Calculated properties

formula	symmetry	system	theory	remark	result	experiment
ScInSe₃	P3m1	-	r²SCAN+D3(BJ)	-	calculated direct band gap 1.553 eV	-
TaMoSe₄	P-3m1	-	DFT-LDA	-	DOS near E_F (about ±0.4 eV) 0.357 states/eV per atom	-
Mn₃Co₆Ga₂Ge	P-3m1	-1.5% uniaxial strain along [11-20]	MACE-MPA-0 (machine-learned potential)	-	E(ε) − E(0) 1.953 meV atom⁻¹; uniaxial stress (tension positive) -3.465 GPa	-
SrCaC2O6	Pmc21	+2.25% biaxial strain in the (001) plane	GGA-PBE	doubtful	hole effective mass (harmonic mean over directions) 3.947 m0	-
CSi9	I-4	-	GGA-PBEsol	-	enthalpy of formation 0.1 eV atom⁻¹	-
FeCuZnAl	P4mm	at 8 GPa	GGA-PBE	-	DOS near E_F (about ±0.2 eV) 0.526 states/eV per atom; ⟨v_F⟩ 3.641 10⁵ m/s; spin polarization around the Fermi energy -29.66 %; largest local spin magnetic moment μ_spin 2.024 μ_B	-
Pb2ZrTiO6	P4/mmm	-	GGA-PBE	doubtful: it includes the strain energy of another functional's geometry	enthalpy of formation -2.4 eV atom⁻¹	-
Ag₅CuSn₂	Pmm2	-	GGA-PBEsol	-	longest Sn–X distance (X = first-shell neighbor) 2.988 angstrom	-
Cu₃Sn	P6₃/mmc	+1.5% uniaxial strain along [1-100]	r²SCAN	-	unit-cell parameter a 5.586 angstrom; ρ 9.099 g/cm3; average distance from each atom to its closest neighbor 2.609 angstrom; d_min(Sn–first shell) 2.720 angstrom; longest Sn–X distance (X = first-shell neighbor) 2.795 angstrom; average transverse strain -0.570 %	unstrained Cu3Sn (orthorhombic Cu3Ti type, Pmmn): density 8.9 g/cm³
Ge₂HfSiN₄O₂	P1	-	GGA-PBE	-	m_e* 0.44 m0	-
Fe3Rh	Fm-3m	on the lattice of Fe3Al	MACE-MPA-0 (machine-learned potential)	-	minimum optical phonon frequency ω_min at the Γ point (imaginary modes negative) 210.4 1/cm	-
CsCl-type CaHg	Pm-3m	-	PBE+D3	-	bulk modulus 39 GPa	-
InAlS3	Cm	-	revPBE+D3(BJ)	-	hole effective mass (harmonic mean over directions) 1.365 m0	-
Na₂MnV₃O₈	R3	-	GGA-PBE	not the ground state	enthalpy of formation -2.1 eV atom⁻¹	-
Li₄PbSe₂I₂	P4/mmm	+3.6% uniaxial strain along [100], other dimensions held	GGA-PBE	doubtful	mean electronic dielectric constant ε_∞ 5.534; static refractive index n(0) averaged over directions 2.352	-
ordered SnS₀.₅Se₀.₅	Pmn2₁	-	rev-vdW-DF2	-	unit-cell parameter a 4.112 angstrom; unit-cell parameter b 11.52 angstrom; c-axis length 4.404 angstrom; ρ 5.550 g/cm3; average distance from each atom to its closest neighbor 2.713 angstrom; d_min(S–first shell) 2.637 angstrom	-
RbVNiO₆	Imma	-	DFT-LDA	-	largest local spin magnetic moment μ_spin 0.353 μ_B	-
Nb₃N₂	R-3m	-	GGA-PBEsol	-	DOS near E_F (about ±0.2 eV) 0.440 states/eV per atom	-
Pt4CuAl10	I4/mmm	-2.4% uniaxial strain along [110]	EAM (force field)	-	average volume per atom 17 Å³/atom	-
hexagonal NbB₂	-	+0.5% uniaxial strain along [1-100]	r²SCAN	-	unit-cell parameter a 3.113 angstrom; c-axis length 3.316 angstrom; ρ 6.851 g/cm3; average distance from each atom to its closest neighbor 2.009 angstrom; d_min(B–first shell) 1.792 angstrom; longest B–X distance (X = first-shell neighbor) 1.800 angstrom	unstrained NbB2 (hexagonal, P6/mmm): a = 3.086 Å, density 6.97 g/cm³
Co₄ZnGe₃	R3	-	MACE-MPA-0 (machine-learned potential)	-	G_Hill 80.22 GPa; VRH Young's modulus 207.1 GPa; elastic stiffness constant C11 289.0 GPa; elastic stiffness constant C12 119.2 GPa; elastic stiffness constant C13 103.6 GPa; elastic stiffness constant C33 258.8 GPa	-
NbCrMo	P3m1	-	r²SCAN	-	average volume per atom 15 Å³/atom	-
YPdZnAl	F-43m	-	GGA-PBE	without LO-TO splitting	highest-frequency Γ mode without LO–TO splitting 208 1/cm	-
PtNi₅Ge₂Si₄	Pm	+3% biaxial strain in the (010) plane	GGA-PBEsol	-	DOS near E_F (about ±0.4 eV) 0.300 states/eV per atom; average in-plane normal stress (+ tensile, − compressive) 3.897 GPa	-
ordered Zr₀.₅Ti₀.₅Se₂	P2/m	-1% biaxial strain in the (100) plane	DFT-LDA	-	calculated band-gap energy 0.0 eV	-
inverse perovskite Ba₃PbO	Pm-3m	-	MACE-MPA-0 (machine-learned potential)	-	bulk modulus 35 GPa	-
Bi₂Te₃	-	ultrathin sheet, +1.5% biaxial strain in its plane	HSE06+D4	-	electron affinity 4.6 eV	-
ordered MnP₀.₅As₀.₅	Pmn2₁	-	GGA-PBE	doubtful: it includes the strain energy of another functional's geometry	enthalpy of formation -0.4 eV atom⁻¹	-
wurtzite GaN	P63mc	+3% biaxial strain in the (11-20) plane	PET-MAD-S 1.6 (machine-learned potential)	-	minimum optical phonon frequency ω_min at the Γ point (imaginary modes negative) 139.5 1/cm	-
KMoSO	R3m	-	GGA-PBEsol	-	enthalpy of formation -1.1 eV atom⁻¹	-
PbSrTi₂O₆	P4mm	+3% uniaxial strain along [110]	PET-OMat-S (machine-learned potential)	-	E(ε) − E(0) 6.810 meV atom⁻¹; uniaxial stress (tension positive) 6.052 GPa	-
Co₃NiSiSn	P3m1	-	GGA-PBEsol	-	DOS near E_F (about ±0.2 eV) 1.035 states/eV per atom; spin polarization around the Fermi energy -32.21 %; largest local spin magnetic moment μ_spin 0.631 μ_B	-